Calculations on monoclinic Zr6Al3CN2 in C2/m, No. 12 with PBEsol yield a ΔEf of -1.0 eV/atom.